First-principles data

Ru on V(100) in pseudomorphic registry | r2SCAN+rVV10 (remark: this method missed its lab check on wetting; the slab's magnetism may be an artefact) | film growth energy per atom for ML 1 with unstrained bulk metal as the reference (negative sign = wetting): -0.78 eV | formation energy per atom of monolayer 2 relative to the unstrained bulk metal: 1.05 eV | formation energy per atom of monolayer 3 relative to the unstrained bulk metal: 0.18 eV | Δγ for the first monolayer, bulk-metal reference: -1.41 J/m² | mean adatom binding energy in the first ML, gas-phase atom reference (positive = bound): 7.45 eV | overlayer-to-subsurface energy difference per atom, E_sub − E_surf, for the first ML capped by one substrate layer: -0.21 eV
Co on Rh(111) in pseudomorphic registry | r2SCAN+rVV10 (remark: this method missed its lab check on wetting; the slab's magnetism may be an artefact; the reference is hcp Co, though this method puts fcc lower) | film growth energy per atom for ML 1 with unstrained bulk metal as the reference (negative sign = wetting): 0.12 eV | formation energy per atom of monolayer 2 relative to the unstrained bulk metal: 0.02 eV | formation energy per atom of monolayer 3 relative to the unstrained bulk metal: 0.17 eV | Δγ for the first monolayer, bulk-metal reference: 0.30 J/m²
Pd on Ir(110) in pseudomorphic registry | rev-vdW-DF2 (remark: the same calculation in r2SCAN+rVV10 missed its lab check on wetting) | film growth energy per atom for ML 1 with unstrained bulk metal as the reference (negative sign = wetting): -0.63 eV | formation energy per atom of monolayer 2 relative to the unstrained bulk metal: -0.16 eV | formation energy per atom of monolayer 3 relative to the unstrained bulk metal: 0.08 eV | Δγ for the first monolayer, bulk-metal reference: -0.95 J/m² | mean adatom binding energy in the first ML, gas-phase atom reference (positive = bound): 4.65 eV | overlayer-to-subsurface energy difference per atom, E_sub − E_surf, for the first ML capped by one substrate layer: 1.05 eV
Nb on Mo(100) in pseudomorphic registry | PBEsol (remark: the same calculation in r2SCAN+rVV10 missed its lab check on wetting) | film growth energy per atom for ML 1 with unstrained bulk metal as the reference (negative sign = wetting): -0.48 eV | formation energy per atom of monolayer 2 relative to the unstrained bulk metal: 0.01 eV | formation energy per atom of monolayer 3 relative to the unstrained bulk metal: -0.08 eV | Δγ for the first monolayer, bulk-metal reference: -0.79 J/m² | overlayer-to-subsurface energy difference per atom, E_sub − E_surf, for the first ML capped by one substrate layer: 0.43 eV
pseudomorphic Pt on Os(0001) | PBEsol (remark: the same calculation in r2SCAN+rVV10 missed its lab check on wetting) | film growth energy per atom for ML 1 with unstrained bulk metal as the reference (negative sign = wetting): -0.67 eV | formation energy per atom of monolayer 2 relative to the unstrained bulk metal: -0.01 eV | formation energy per atom of monolayer 3 relative to the unstrained bulk metal: 0.08 eV | Δγ for the first monolayer, bulk-metal reference: -1.66 J/m² | overlayer-to-subsurface energy difference per atom, E_sub − E_surf, for the first ML capped by one substrate layer: 1.14 eV
Fe on Ti(0001) in pseudomorphic registry | RPBE (remark: the same calculation in r2SCAN+rVV10 missed its lab check on wetting; the slab's magnetism may be an artefact) | film growth energy per atom for ML 1 with unstrained bulk metal as the reference (negative sign = wetting): 0.22 eV | formation energy per atom of monolayer 2 relative to the unstrained bulk metal: 0.31 eV | formation energy per atom of monolayer 3 relative to the unstrained bulk metal: 0.40 eV | Δγ for the first monolayer, bulk-metal reference: 0.47 J/m² | mean adatom binding energy in the first ML, gas-phase atom reference (positive = bound): 4.05 eV | overlayer-to-subsurface energy difference per atom, E_sub − E_surf, for the first ML capped by one substrate layer: -0.12 eV
Ag on Os(0001) in pseudomorphic registry | rev-vdW-DF2 (remark: the same calculation in r2SCAN+rVV10 missed its lab check on wetting) | film growth energy per atom for ML 1 with unstrained bulk metal as the reference (negative sign = wetting): -0.31 eV | formation energy per atom of monolayer 2 relative to the unstrained bulk metal: 0.01 eV | formation energy per atom of monolayer 3 relative to the unstrained bulk metal: 0.08 eV | Δγ for the first monolayer, bulk-metal reference: -0.77 J/m² | mean adatom binding energy in the first ML, gas-phase atom reference (positive = bound): 3.08 eV | overlayer-to-subsurface energy difference per atom, E_sub − E_surf, for the first ML capped by one substrate layer: 1.67 eV
Ta on Mo(100) in pseudomorphic registry | RPBE (remark: the same calculation in r2SCAN+rVV10 missed its lab check on wetting) | film growth energy per atom for ML 1 with unstrained bulk metal as the reference (negative sign = wetting): -0.27 eV | formation energy per atom of monolayer 2 relative to the unstrained bulk metal: -0.13 eV | formation energy per atom of monolayer 3 relative to the unstrained bulk metal: -0.13 eV | Δγ for the first monolayer, bulk-metal reference: -0.43 J/m² | mean adatom binding energy in the first ML, gas-phase atom reference (positive = bound): 7.74 eV | overlayer-to-subsurface energy difference per atom, E_sub − E_surf, for the first ML capped by one substrate layer: 0.06 eV
pseudomorphic Co on Ru(0001) | rev-vdW-DF2 (remark: the same calculation in r2SCAN+rVV10 missed its lab check on wetting) | film growth energy per atom for ML 1 with unstrained bulk metal as the reference (negative sign = wetting): 0.09 eV | formation energy per atom of monolayer 2 relative to the unstrained bulk metal: 0.12 eV | formation energy per atom of monolayer 3 relative to the unstrained bulk metal: 0.23 eV | Δγ for the first monolayer, bulk-metal reference: 0.22 J/m² | mean adatom binding energy in the first ML, gas-phase atom reference (positive = bound): 5.08 eV | overlayer-to-subsurface energy difference per atom, E_sub − E_surf, for the first ML capped by one substrate layer: 0.31 eV
Al on Rh(100) in pseudomorphic registry | rev-vdW-DF2 (remark: the same calculation in r2SCAN+rVV10 missed its lab check on wetting) | film growth energy per atom for ML 1 with unstrained bulk metal as the reference (negative sign = wetting): -1.38 eV | formation energy per atom of monolayer 2 relative to the unstrained bulk metal: -0.16 eV | formation energy per atom of monolayer 3 relative to the unstrained bulk metal: 0.01 eV | Δγ for the first monolayer, bulk-metal reference: -3.03 J/m² | mean adatom binding energy in the first ML, gas-phase atom reference (positive = bound): 4.72 eV | overlayer-to-subsurface energy difference per atom, E_sub − E_surf, for the first ML capped by one substrate layer: -0.41 eV
Os on Al(111) in pseudomorphic registry | r2SCAN+rVV10 (remark: this method missed its lab check on wetting) | film growth energy per atom for ML 1 with unstrained bulk metal as the reference (negative sign = wetting): 0.84 eV | formation energy per atom of monolayer 2 relative to the unstrained bulk metal: 0.31 eV | formation energy per atom of monolayer 3 relative to the unstrained bulk metal: -0.16 eV | Δγ for the first monolayer, bulk-metal reference: 1.95 J/m² | mean adatom binding energy in the first ML, gas-phase atom reference (positive = bound): 7.72 eV | overlayer-to-subsurface energy difference per atom, E_sub − E_surf, for the first ML capped by one substrate layer: -1.19 eV
pseudomorphic Hf on W(100) | PBEsol (remark: the same calculation in r2SCAN+rVV10 missed its lab check on wetting) | film growth energy per atom for ML 1 with unstrained bulk metal as the reference (negative sign = wetting): -1.58 eV | formation energy per atom of monolayer 2 relative to the unstrained bulk metal: 0.13 eV | formation energy per atom of monolayer 3 relative to the unstrained bulk metal: 0.09 eV | Δγ for the first monolayer, bulk-metal reference: -2.54 J/m² | mean adatom binding energy in the first ML, gas-phase atom reference (positive = bound): 8.64 eV | overlayer-to-subsurface energy difference per atom, E_sub − E_surf, for the first ML capped by one substrate layer: 1.98 eV
Nb on W(100) in pseudomorphic registry | RPBE (remark: the same calculation in r2SCAN+rVV10 missed its lab check on wetting) | film growth energy per atom for ML 1 with unstrained bulk metal as the reference (negative sign = wetting): -0.85 eV | formation energy per atom of monolayer 2 relative to the unstrained bulk metal: -0.05 eV | formation energy per atom of monolayer 3 relative to the unstrained bulk metal: -0.09 eV | Δγ for the first monolayer, bulk-metal reference: -1.34 J/m² | mean adatom binding energy in the first ML, gas-phase atom reference (positive = bound): 7.24 eV | overlayer-to-subsurface energy difference per atom, E_sub − E_surf, for the first ML capped by one substrate layer: 0.88 eV
pseudomorphic Ta on Pt(100) | RPBE (remark: the same calculation in r2SCAN+rVV10 missed its lab check on wetting) | film growth energy per atom for ML 1 with unstrained bulk metal as the reference (negative sign = wetting): -0.12 eV | formation energy per atom of monolayer 2 relative to the unstrained bulk metal: -0.31 eV | formation energy per atom of monolayer 3 relative to the unstrained bulk metal: 0.29 eV | Δγ for the first monolayer, bulk-metal reference: -0.25 J/m² | mean adatom binding energy in the first ML, gas-phase atom reference (positive = bound): 7.60 eV | overlayer-to-subsurface energy difference per atom, E_sub − E_surf, for the first ML capped by one substrate layer: -1.88 eV
Zn on Ag(110) in pseudomorphic registry | r2SCAN+rVV10 (remark: this method missed its lab check on wetting) | film growth energy per atom for ML 1 with unstrained bulk metal as the reference (negative sign = wetting): -0.14 eV | Δγ for the first monolayer, bulk-metal reference: -0.19 J/m² | mean adatom binding energy in the first ML, gas-phase atom reference (positive = bound): 1.83 eV | overlayer-to-subsurface energy difference per atom, E_sub − E_surf, for the first ML capped by one substrate layer: 0.12 eV
Nb on Rh(100) in pseudomorphic registry | RPBE (remark: the same calculation in r2SCAN+rVV10 missed its lab check on wetting) | film growth energy per atom for ML 1 with unstrained bulk metal as the reference (negative sign = wetting): -0.12 eV | formation energy per atom of monolayer 2 relative to the unstrained bulk metal: -0.13 eV | formation energy per atom of monolayer 3 relative to the unstrained bulk metal: 0.21 eV | Δγ for the first monolayer, bulk-metal reference: -0.27 J/m² | mean adatom binding energy in the first ML, gas-phase atom reference (positive = bound): 6.51 eV | overlayer-to-subsurface energy difference per atom, E_sub − E_surf, for the first ML capped by one substrate layer: -0.95 eV